Simulation summary

compound; space group; system; method; remark; result
Ag; Fm-3m; under (111)[-1-12] shear, all other stress components relaxed; r²SCAN; -; "strain normal to the shear plane at 1.4% shear strain 0.0 %; strain normal to the shear plane at 3.5% shear strain 0.1 %; strain normal to the shear plane at 7% shear strain 0.5 %; strain normal to the shear plane at 10.5% shear strain 1.1 %"
gaseous Ir(CO)(PMe3); -; name: carbonyl(trimethylphosphine)iridium; binary-encounter-Bethe (BEB) theory on G0W0 levels//ωB97X-D3(BJ); not checked against measurements; "electron-impact ionization rate constant (Maxwellian EEDF, T_e = 2 eV) 2e-15 m³/s; electron-impact ionization rate constant (Maxwellian EEDF, T_e = 3 eV) 1e-14 m³/s; electron-impact ionization rate constant (Maxwellian EEDF, T_e = 5 eV) 4.9e-14 m³/s; electron-impact ionization rate constant (Maxwellian EEDF, T_e = 10 eV) 2.1e-13 m³/s"
hydroxylated monoclinic HfO2(001) with 7.6 bridging OH/nm²; -; "reaction O-Hf(C5H5)(NMe2)2* + H2O → O-Hf(C5H5)(NMe2)(OH)* + HNMe2 (co-reactant's ligand exchange; following O-H* + HfCp(NMe2)3 → O-Hf(C5H5)(NMe2)2* + HNMe2; the grafted Hf is bonded to two O and one OH of the surface), lateral cell area of 1.06 nm²"; rev-vdW-DF2//r²SCAN+rVV10; "r2SCAN+rVV10 missed its lab check on barriers; a higher saddle may lie on the way; the barrier may be largely the molecule's release from another site; the path ends above the lowest product, and the step's own rise may be far lower"; overall activation energy, largest rise from any state to a later one, with desorption included 0.87 eV
monoclinic ZrO2; P21/c; La_{Zr}–Y_{Zr} complex, most stable configuration of each charge state; HSE; "the pair may not be bound; not checked against measurements"; "E_f(strained) − E_f(unstrained) for q = -2 at E_F = E_VBM, hydrostatic ΔV/V_0 = -1.5% 396 meV; E_f(strained) − E_f(unstrained) for q = -2 at E_F = E_VBM, hydrostatic ΔV/V_0 = +1.5% -400 meV; formation enthalpy change of the defect in charge state -2 with +2% equibiaxial strain in the (001) plane, Fermi energy at the valence-band edge -762 meV; change in defect formation energy at -1% strain under uniaxial stress along [100], charge state -2, Fermi level at the VBM 175 meV; change in defect formation energy at +1% strain under uniaxial stress along [100], charge state -2, Fermi level at the VBM -184 meV"
ZrSiO4; I41/amd; N_{O}–v_{O} complex, most stable configuration of each charge state; HSE; not checked against measurements; "lowest eigenvalue of the elastic dipole tensor in charge state -1, with the Fermi level at the VBM (positive for lattice expansion) -3.0 eV; elastic dipole tensor, middle principal component, q = -1, E_F at VBM, positive if the defect expands the lattice 0.1 eV; largest elastic dipole eigenvalue at charge -1, Fermi energy at the valence-band maximum (positive if the lattice expands) 0.9 eV"
gaseous HfCl4(SMe2); -; name: tetrachloro(dimethyl sulfide)hafnium; G0W0@ωB97X-D3(BJ)//ωB97X-D3(BJ); not checked against measurements; "E_B of occupied level 13 (numbered from the HOMO, degenerate levels grouped) 20.7 eV; E_B of occupied level 14 (numbered from the HOMO, degenerate levels grouped) 23.8 eV; E_B of occupied level 15 (numbered from the HOMO, degenerate levels grouped) 24.2 eV; E_B of occupied level 16 (numbered from the HOMO, degenerate levels grouped) 24.6 eV; E_B of occupied level 17 (numbered from the HOMO, degenerate levels grouped) 26.2 eV"
GaAlAs2 (P-4m2) containing 1.4×10²¹ C atoms/cm³ in place of 6.25% of the As atoms; -; ordered alloy, neutral dopants in a periodic supercell, undoped r2SCAN lattice parameters, without SOC; TASK on r²SCAN geometries; not checked against measurements; "CBM-referenced Gamma-valley energy of the dopant-free host 0.159 eV; doping shift ΔE_Γ − ΔE_c of the CB valley at Γ relative to the band edge -0.104 eV; energy of the conduction valley at 0.94 of the way from Γ to M relative to the band edge in the undoped host 0.352 eV; doping-induced change in the energy of the conduction valley at 0.94 of the way along Γ→M relative to the CBM 0.043 eV"
interstitial C near the SiO2 interfaces with the +c and −c polar faces of 4H-SiC (interface model 3); -; d = 4.8 Å into a-SiO2, interface 1 (4H-SiC Si face, (0001)), 1O+1Si bonded at charge +2, 1O+2Si bonded at charge -2; TASK; "one site in one model; one charge is only metastable; includes a wider rearrangement of the stack; the defect moves or rebonds away from this site; its depth differs with its charge; the same calculation in HSE06 missed its lab check"; "+2/0 trap level above the valence band edge of 4H-SiC -0.30 eV; +1/0 trap level above the valence band edge of 4H-SiC -0.89 eV; 0/-1 trap level above the valence band edge of 4H-SiC 3.80 eV"
freestanding (100)-oriented HfO2 thin film 6 cation layers thick, cut from the ferroelectric orthorhombic Pca2_1 phase; -; c is the polar axis, 1×2 in-plane supercell, bare, 1 Zr on Hf sites per 51 Å² cell, in the film's middle layers; r²SCAN+rVV10; not checked against measurements; "average bond-vector change from doping in the 1-from-surface cation layer, both-face mean 0.01 angstrom; average bond-vector change from doping in the 2-from-surface cation layer, both-face mean 0.01 angstrom; average bond-vector change from doping in the 3-from-surface cation layer, both-face mean 0.01 angstrom"
6-layer MoS2 stacked AbA BcB AbA CaC AbA BcB from bottom to top; -; atomic planes listed from the bottom, A/B/C for anions and a/b/c for cations; LDA; not checked against measurements; "ΔV (electrostatic potential averaged over atomic sites, layer 2 − layer 1, counted from the bottom) -66.6 mV; ΔV (electrostatic potential averaged over atomic sites, layer 3 − layer 2, counted from the bottom) 79.8 mV; ΔV (electrostatic potential averaged over atomic sites, layer 4 − layer 3, counted from the bottom) 80.8 mV; ΔV (electrostatic potential averaged over atomic sites, layer 5 − layer 4, counted from the bottom) -80.9 mV; ΔV (electrostatic potential averaged over atomic sites, layer 6 − layer 5, counted from the bottom) -96.6 mV"
β-Ga2O3; C2/m; Ce_{Ga} defect, octahedrally coordinated Ga site, q = +1, defect density 1e20 cm⁻³, without phonon-carrier scattering; PBEsol (partly with r²SCAN force constants) + T-matrix and Boltzmann transport; "the same calculation in r2SCAN missed its lab check on dopants that give free carriers; the defect's scattering is probably a little low"; "average inverse phonon lifetime due to defects at 1.5 THz 59 ns⁻¹; average inverse phonon lifetime due to defects at 2 THz 84 ns⁻¹; average inverse phonon lifetime due to defects at 3 THz 110 ns⁻¹; average inverse phonon lifetime due to defects at 4 THz 76 ns⁻¹; average inverse phonon lifetime due to defects at 6 THz 83 ns⁻¹"
Si(111):H (1 H per top Si); -; etch step (*Si)3SiH + Br(g) → (*Si)3Si• + HBr(g) (Br• taking H), 1.15 nm² slab model; HSE06-D3(BJ)//r²SCAN+rVV10 with a ωB97M-V cluster correction; "r2SCAN+rVV10 missed its lab check on barriers; a barrierless path may exist; semilocal DFT tends to lower or remove radicals' barriers; the product is barely a minimum; the saddle may be that of another motion"; "ΔE‡_rev (adsorbed products → TS) 0.00 eV; overall activation energy (maximum energy rise from any state to any later state, desorption included) 0.14 eV"
surface step Nb(CH3)3Cl2* + Si* → Nb(CH3)3Cl* + SiCl* on the Si-terminated NbSi2(10-12) surface carrying 13.7 preadsorbed Si per nm²; -; lateral cell area: 1.53 nm²; optB88-vdW//rev-vdW-DF2; "the same calculation in rev-vdW-DF2 missed its lab check on clean surfaces' barriers; an adsorbed state may be short-lived; a ligand has nearly left the adsorbed molecule; the surface itself rearranges; the layer has a lower arrangement that the search missed"; activation energy E_a (reference: reactants adsorbed separately) 0.97 eV
MgO; Fm-3m; Na_{Mg}–v_{Mg} complex, charge +1, spin 2, about C2v symmetry, nucleus: O with 6 Mg at 2.07 to 2.14 Å, 5.01 Å from the atom with the most spin, mean of 4 alike; HSE; -; "isotropic hyperfine parameter a for ¹⁷O -0.55 MHz; anisotropic ¹⁷O hyperfine coupling constant b (A∥ = a + 2b) -1.40 MHz; ¹⁷O quadrupolar coupling constant C_Q -0.73 MHz; EFG asymmetry parameter η 0.56; Voronoi atomic spin population ρ 0.030 electrons; local s-channel spin population (PAW-sphere projection) 0.001 electrons"
the reaction Rh(CH2CHCH2)(CO)2* → Rh(CH2CHCH)(CO)2* + H* on Al/Rh-terminated RhAl(110) precovered with 7.9 H per nm²; -; 1.01 nm² cell; harmonic transition-state theory on RPBE//rev-vdW-DF2; may be too fast, as any rise to the separated fragments isn't counted; "base-10 logarithm of the forward reaction rate constant in s⁻¹ at 200 °C -6.5; base-10 logarithm of the forward reaction rate constant in s⁻¹ at 300 °C -3.0; base-10 logarithm of the forward reaction rate constant in s⁻¹ at 400 °C -0.6; log10(s_r) at 300 °C, with s_r the reactive sticking coefficient without blocking by the layer -16.8"
AlN(10-10) passivated with OH on Al and H on N, one on each top-layer atom; -; reaction O-H* + SiH3(NiPr2) → O-SiH3* + HNiPr2 (first ligand exchange), lateral cell area of 0.93 nm²; ωB97M-V//r²SCAN+rVV10; not checked against measurements; "E_ads of the unreacted molecule (negative = bound) -0.70 eV; E_rxn (separated products vs. separated reactants) -0.80 eV; ΔE_rxn from the separated reactants to the adsorbed products, prior to desorption -1.49 eV; E_des of the gaseous product 0.69 eV"
non-crystalline SiOCN with 11 atom % H (represented by Si40O40N18C10H14); -; reaction Si-O + H2S → Si-SH + H-O of one molecule with one Si-O bond, one typical scissile bond of 1.61 Å, first coordination shell of the attacked Si: 2 O, 1 N, 1 C, of the leaving O: 2 Si subtending 152°; r²SCAN+rVV10; "this method missed its lab check on reaction energies; the glass is a bond-switching model; the attacked bond doesn't fully break"; "reaction free energy (25 °C, 1 bar of each gas) 2.58 eV; reaction free energy (400 °C, 1 bar of each gas) 3.23 eV; reaction free energy (900 °C, 1 bar of each gas) 4.05 eV"
glassy Na2Si2O5; -; one He atom, deepest energy well in a single cell, centered 2.71 Å from the closest atom of the undisturbed matrix, with a closest contact of 2.72 Å between He and Na; r²SCAN on r²SCAN+rVV10 geometries; "not checked against measurements; a learned potential made the glass"; insertion energy (from the gas phase, negative when bound) 0.01 eV
amorphous Si2N2O with 1.7 NH2, 3.4 OH and 3.4 NH per nm²; -; "Br atom (bonded to Hf; one of 4 alike) of intact adsorbed HfBr4, coverage 0.85 per nm²"; r²SCAN ΔSCF on r²SCAN+rVV10 geometries; "its lab check passed, but had no case like this; one small patch, and a learned potential made the glass; the surface is metastable, as it has a lower form"; E_B(Br 3d5/2) (adsorbate-free surface E_vac = 0, calibrated to one experimental line) 73.88 eV
the second transition state in the aqueous cleavage of the Hf-O bond of Hf(OH)3-OHf(OH)3 (a cluster model of HfO2) by F⁻; -; "6 further explicit waters, etchant at 1 mol/L, a path on which the metal first binds the new group; at this point: Hf-O breaks"; B3LYP-D4/C-PCM; -; "Hf–O(leaving group) distance 2.979 angstrom; imaginary frequency (absolute value) 72 cm-1"
the reaction Si2H6* → 2 SiH3* on Si-terminated IrSi(011) (axes b < a < c) precovered with 5.1 F per nm²; -; 1.57 nm² cell; harmonic transition-state theory on optB88-vdW//rev-vdW-DF2; "the same calculation in rev-vdW-DF2 missed its lab check on clean surfaces' barriers; only an estimate, as no saddle converged; further bonds break past the saddle"; log10(k_rev/s⁻¹) at 300 °C, per site at unit coverages -11.5
α-Al2O3; R-3c; La_{Al}–O_{i} complex, charge +1, spin 1/2, about C1 symmetry, nucleus: O with 1 O at 1.32 Å, 1 Al at 1.78 Å and 1 La at 2.56 Å, part of the defect and with the most spin; r²SCAN on HSE06 geometries; in a test radical the isotropic part was over 25% off the all-electron value; "isotropic hyperfine parameter a for ¹⁷O -57.3 MHz; anisotropic ¹⁷O hyperfine coupling constant b (A∥ = a + 2b) -82.1 MHz"
Ni3Sn4; C2/m; -; r²SCAN+SOC; not checked against measurements; "G/A (ballistic) across (001) 0.484 ×10¹⁵ S/m²; G/A (ballistic) across (100) 0.410 ×10¹⁵ S/m²; G/A (ballistic) across (010) 0.625 ×10¹⁵ S/m²; G/A (ballistic) across (110) 0.606 ×10¹⁵ S/m²; G/A (ballistic) across (101) 0.427 ×10¹⁵ S/m²; G/A (ballistic) across (011) 0.604 ×10¹⁵ S/m²"
product complex (PC) for HfF4 + HBr → HfBrF3 + HF (protolysis, gas phase); -; calculated as a singlet; ωB97X-D3(BJ); -; "Hf-F bond length (bond that breaks during the reaction) 2.42 angstrom; Hf–F Mayer BO (bond cleaved in the reaction) 0.22; H-Br bond length (bond that breaks during the reaction) 2.41 angstrom; H–Br Mayer BO (bond cleaved in the reaction) 0.07; Hf-Br bond distance (bond that forms during the reaction) 2.55 angstrom; Hf–Br Mayer BO (bond made in the reaction) 0.88"